Calculated properties

melt-quenched amorphous Si$_{27}$La$_{6.8}$B$_{4.2}$O$_{45.3}$N$_{16.8}$ was studied in r2SCAN+rVV10 (remark: a learned potential made the glass), where its electronic dielectric constant equals 3.01 and its static dielectric constant equals 8.80.

Within r2SCAN+rVV10, melt-quenched amorphous Al$_{26.1}$Si$_{9}$La$_{7.7}$O$_{34.3}$N$_{22.9}$ (remark: a learned potential made the glass) is found to have an electronic dielectric constant of 3.67 and a static dielectric constant of 12.0.

Within r2SCAN+rVV10, melt-quenched amorphous germanium-antimony-sulfur (17 at.% Ge, 33 at.% Sb and 50 at.% S) (remark: a learned potential made the glass) is found to have an electronic dielectric constant of 10.1 and a static dielectric constant of 20.5.

Within r2SCAN+rVV10, melt-quenched amorphous La-Ti-Hf-O (cation ratio La:Ti:Hf = 41:32:27) (remark: a learned potential made the glass) is found to have an electronic dielectric constant of 4.43 and a static dielectric constant of 24.1.

melt-quenched amorphous Zr-Sc-Hf-Al-O (cation ratio Zr:Sc:Hf:Al = 46:22:18:14) was studied in r2SCAN+rVV10 (remark: a learned potential made the glass), where its electronic dielectric constant equals 4.33 and its static dielectric constant equals 20.0.

melt-quenched amorphous In-Ga-W-O (cation ratio In:Ga:W = 50:31:19) was studied in r2SCAN+rVV10 (remark: a learned potential made the glass), where its electronic dielectric constant equals 4.10 and its static dielectric constant equals 15.0.

Within r2SCAN+rVV10, melt-quenched amorphous Al-Si-Ca-O (cation ratio Al:Si:Ca = 40:40:20) (remark: a learned potential made the glass) is found to have an electronic dielectric constant of 2.54 and a static dielectric constant of 6.71.

Within r2SCAN+rVV10, amorphous Al50Ti50 oxide (remark: a learned potential made the glass) is found to have an electronic dielectric constant of 4.28 and a static dielectric constant of 17.8.

Within r2SCAN+rVV10, melt-quenched amorphous Si-B-Al-O (cation ratio Si:B:Al = 65:27:8) (remark: a learned potential made the glass; the cells have voids) is found to have an electronic dielectric constant of 2.12 and a static dielectric constant of 3.77.

amorphous Hf31Zr29La21Ti19 oxide was studied in r2SCAN+rVV10 (remark: a learned potential made the glass), where its electronic dielectric constant equals 4.57 and its static dielectric constant equals 24.7.

Within r2SCAN+rVV10, melt-quenched amorphous Hf$_{27.7}$Si$_{8.3}$O$_{48}$N$_{16}$ (remark: a learned potential made the glass) is found to have an electronic dielectric constant of 4.59 and a static dielectric constant of 18.2.

Within r2SCAN+rVV10, melt-quenched amorphous gallium-germanium-tellurium (19 at.% Ga, 14 at.% Ge and 67 at.% Te) (remark: a learned potential made the glass) is found to have an electronic dielectric constant of 13.6 and a static dielectric constant of 27.9.